Computed values

With ωB97M-V//r2SCAN+rVV10, we obtain for the reaction O-Ti(OiPr)3* + H2O → O-Ti(OH)(OiPr)2* + iPrOH (co-reactant's ligand exchange; following O-H* + Ti(OiPr)4 → O-Ti(OiPr)3* + iPrOH; the grafted Ti is bonded to one O and one OH of the surface) on hydroxylated anatase TiO2(001), with 4.7 terminal OH per nm² (1.28 nm² cell) (remark: r2SCAN+rVV10 missed its lab check on barriers; a higher saddle may lie on the way; a lower path may exist; other bonds change too; the saddle covers only a later part of the step; the saddle covers only part of the step) a reverse activation barrier measured from the adsorbed final state of 0.08 eV.
Calculations on the reaction O-Mn(EtCp)* + NH3 → O-Mn(NH2)* + EtCpH (co-reactant's ligand exchange; following O-H* + Mn(EtCp)2 → O-Mn(EtCp)* + EtCpH; the grafted Mn is bonded to one O and one OH of the surface) on hydroxylated α-cristobalite SiO₂(101) with 4.9 single silanols per nm² (1.63 nm² cell) with ωB97M-V//r2SCAN+rVV10 (remark: r2SCAN+rVV10 missed its lab check on barriers; a lower path may exist; other bonds change too) yield a reverse activation barrier measured from the adsorbed final state of 1.69 eV.
With rev-vdW-DF2//r2SCAN+rVV10, we obtain for the reaction AsH2* + H* → AsH* + H2(g) (elimination from an adsorbed fragment; the group's H leaves with the other site's H) at two bonded surface atoms (Ge-AsH2 and Ge-H) on otherwise H-passivated Si(110) surface (1.25 nm² cell) (remark: not checked against measurements; its electronic state is in doubt; the path's product lies well above the lowest) an E(TS) − E(adsorbed products) of -0.07 eV.
With r2SCAN+rVV10, we obtain for the etch step (*Ge)3GeCl + Cl2(g) → (*Ge)2GeCl2 + *GeCl (Cl2 breaking the Ge-Ge back bond) on Ge(111):H (1 H per top Ge) (1.25 nm² cell) (remark: this method missed its lab check on barriers; a ligand bridges two atoms, which the equation doesn't show; a lower path may exist; other bonds change too) an Ea (reverse) of 1.01 eV.
With rev-vdW-DF2//r2SCAN+rVV10, we obtain for the reaction O-Zr(NEtMe)3* + H2O → O-Zr(NEtMe)2(OH)* + HNEtMe (co-reactant's ligand exchange; following O-H* + Zr(NEtMe)4 → O-Zr(NEtMe)3* + HNEtMe; the grafted Zr is bonded to one O and one OH of the surface) on non-crystalline Ta₂O₅ with 4.7 surface OH per nm² (1.27 nm² cell) (remark: r2SCAN+rVV10 missed its lab check on barriers; a barrierless path may exist; a higher saddle may lie on the way; a lower path may exist; one patch of a glass that a learned potential made; other bonds change too; the saddle covers only a later part of the step; the saddle covers only part of the step) a reverse activation barrier measured from the adsorbed final state of 0.11 eV.
With hybrid DFT (HSE06), we obtain for a Si3≡Si• dangling bond near the SiO₂/Si(001) interface, model 3 (0.8 Å into the Si from interface 2, total charge 0, reaction: Si• + NH3 → Si-NH2 + H) (remark: one path at one site in one model; the bonds that change differ from those named; the released atom ends up bonded, not free; the products have a lower arrangement; not checked against measurements) an ETS − EFS of 0.72 eV.
Calculations on the reaction Mg(C5H5)2(g) → MgC5H5* + C5H5* (dissociative adsorption; MgC5H5 goes to the N atom and C5H5 to the Ga atom) at two top atoms that face each other across a trough (bare Ga and bare N) on clean (101̄0) surface of GaN (1.32 nm² cell) with HSE06-D3(BJ)//r2SCAN+rVV10 (remark: r2SCAN+rVV10 missed its lab check on barriers; a higher saddle may lie on the way; a lower path may exist; crowded by its periodic images; the saddle covers only a later part of the step; the saddle covers only part of the step) yield an energy barrier of the reverse step of 0.17 eV.
Calculations on the etch step I(g) → I (on its neighbour Si and a further Si), with the surface's Si-Si parted (the first reaction of I• near the Si-Si back bond of (*Si)2(*SiH)SiI) on Si(100)-(2×1) surface with every surface dimer terminated by one H per atom (1.18 nm² cell) with HSE06-D3(BJ)//r2SCAN+rVV10 (remark: this method missed its lab check on barriers; a barrierless path may exist; a lower path may exist; another bond may react more easily; semilocal DFT tends to lower or remove radicals' barriers; the saddle may be that of another motion) yield an Eb,rev of 0.18 eV.
With ωB97M-V//r2SCAN+rVV10, we obtain for the etch step *GaBr2 + Br2(g) → *GaBr2-Br + Br (on 1 As), where Br is shared with In (Br2 splitting its Br-Br bond; once the site has reacted with 2 Br2) on clean In₀.₅Ga₀.₅As(110) slab (1.46 nm² cell) (remark: not checked against measurements; a barrierless path may exist; a higher saddle may lie on the way; a lower path may exist; the alloy is an ordered stand-in; the reference surface relaxed to a lower form; the saddle covers only a later part of the step; the saddle covers only part of the step) an Eb,rev of 0.24 eV.
With rev-vdW-DF2//r2SCAN+rVV10, we obtain for the reaction Al(CH3)3(g) → Al(CH3)2* + CH3* (dissociative adsorption; Al(CH3)2 goes to the N rest atom and CH3 to the Al adatom) at an adatom and the nearest rest atom (bare Al and bare N) on clean AlN(000-1)-2×2 with Al adatoms (1.00 nm² cell) (remark: r2SCAN+rVV10 missed its lab check on barriers; other bonds change too) an energy barrier of the reverse step of 2.08 eV.